{"formula": "amorphous SiO2 bearing 4.1 OH groups per square nanometer", "case": "C atom (in C2H5OSb; bonded to 2 H, O and C) of the adsorbed product of the step O-H* + O-Sb(OEt)2* → (O)2Sb(OEt)* + EtOH (earlier: Sb(OEt)3 binds at O-H and loses OEt as EtOH), θ = 0.69 nm⁻²", "xc": "PBEsol ΔSCF on r2SCAN+rVV10 geometries", "remark": "its lab check passed, but had no case like this; one small patch, and a learned potential made the glass; the surface is metastable, as it has a lower form; the product may have lower forms; less sure, as electrons probably drifted into a level that the hole pulls down", "C 1s binding energy (referenced to the vacuum level of the adsorbate-free surface, calibrated to one measured line) [eV]": 291.76}
{"formula": "ferroelectric o-phase (Pca21) Hf0.5Zr0.5O2 (001) layer between two grounded O-terminated RuO2 (100) contacts", "case": "8 cation planes thick, ordered alloy, rutile RuO2 strained to fit the film, abrupt single-domain model, polarization counted from cubic fluorite, with 1/2 O removed and 1/2 F added for each outermost cation at its top interface, polarized away from the top interface", "xc": "PBEsol on r2SCAN+rVV10 geometries", "remark": "not checked against measurements; sensitive to spin", "out-of-plane electric field in the film (negative when opposite to the polarization) [MV/cm]": -5.8}
{"formula": "reaction Ru(acac)2(CO)2* → Ru(acac)(CO)2* + acac* on Ru(10-15) precovered with 1.2 acac per nm²", "case": "1.69 nm² cell, acac: acetylacetonate", "xc": "optB88-vdW//rev-vdW-DF2", "remark": "the same calculation in rev-vdW-DF2 missed its lab check on clean surfaces' barriers; the clean surface was searched harder than the layer; DFT didn't follow the whole path; it binds differently on the clean surface; the clean surface's value is doubtful", "transition-state energy relative to that on the clean surface, both referenced to the gas phase [eV]": 0.82}
{"formula": "non-crystalline In-Ga oxide of metal composition In:Ga = 2:1", "case": "O atom (of those within 4 Å) whose 1s level changes most at an O vacancy holding one H (charge -1; with two electrons trapped on metals)", "xc": "HSE06 on r2SCAN geometries", "remark": "such values missed their lab check; a learned potential made the glass; most sites may ionize in a larger cell; some sites aren't minima in HSE06; some sites include a lasting rearrangement of the glass; most sites are probably less stable than at charge +1", "unsigned ¹⁷O QCC (C_Q), avg. of 23 sites [MHz]": 4.12, "smallest magnitude of C_Q = e²qQ/h for ¹⁷O among 23 sites [MHz]": 1.78, "largest absolute ¹⁷O NQCC (C_Q) of 23 oxygen sites [MHz]": 5.65, "site-to-site variation in the absolute ¹⁷O quadrupole coupling constant C_Q (1σ, 23 sites) [MHz]": 1.31, "¹⁷O C_Q magnitude (mean of the 7 sites with 2 In and 1 Ga neighbors) [MHz]": 4.70, "¹⁷O C_Q magnitude (mean of the 3 sites with 2 In and 2 Ga neighbors) [MHz]": 3.88}
{"formula": "wurtzite gallium mononitride", "case": "Sn-on-Ga substitution paired with an interstitial H atom (Sn_{Ga}–H_{i}), total magnetic moment 1 μB for q = +1 and 0 μB for q = 0, metastable configuration at q = +1", "xc": "DD-r2SCAN", "remark": "one charge is never the lowest (negative U); from an extrapolated curve; such barriers missed their lab check, and real ones can be far lower", "height of the crossing point above the initial-state minimum in the configuration coordinate diagram, electron capture at q = +1 [eV]": 0.24}
{"formula": "4H-carborundum", "case": "Be-on-Si substitution (Be_{Si}), 4H polytype, charge -2, C3v symmetry, local vibrational mode: the highest of 3, mostly of atoms other than the defect's Be, in a phonon gap", "xc": "RPBE at r2SCAN's lattice", "remark": "its lab check passed, but had no case like this", "wave number within the harmonic approximation [cm-1]": 693}
{"formula": "MoO2Br2* → MoOBr2* + O* on Mo(110) already carrying 10.7 × 10¹⁴ CO/cm²", "case": "surface cell area 1.12 nm²", "xc": "harmonic transition-state theory on rev-vdW-DF2", "remark": "this method missed its lab check on clean surfaces' barriers; the saddle has no imaginary mode on a rigid slab; any barrier to entering the layer is left out; may be too fast, as any rise to the separated fragments isn't counted; further bonds break past the saddle", "log₁₀ of the reaction probability per gas-surface collision at 300 °C, without blocking by the layer": -0.2}
{"formula": "hydroxylated monoclinic HfO2(-111) surface bearing 2.3 terminal OH and 2.3 bridging OH per nm²", "case": "reaction O-H* + Si3H8 → O-SiH2(SiH3)* + SiH4 (first ligand exchange), 1.31 nm² supercell", "xc": "transition-state theory on HSE06-D3(BJ)//r2SCAN+rVV10", "remark": "r2SCAN+rVV10 missed its lab check on barriers", "log10(r/s⁻¹) per free site from the gas at 1 Torr and 200 °C": 1.4, "log10(r/s⁻¹) per free site from the gas at 1 Torr and 300 °C": 1.1, "log10(r/s⁻¹) per free site from the gas at 1 Torr and 400 °C": 1.0, "base-10 logarithm of the forward reaction rate constant (s⁻¹) from the adsorbed complex at 100 °C": 1.4, "base-10 logarithm of the forward reaction rate constant (s⁻¹) from the adsorbed complex at 200 °C": 3.8, "base-10 logarithm of the forward reaction rate constant (s⁻¹) from the adsorbed complex at 300 °C": 5.3}